DFT results

PBEsol predicts that Ta7Cr6 (R-3m) has a lowest optical phonon at the zone centre (negative if imaginary) of 68.41 cm⁻¹.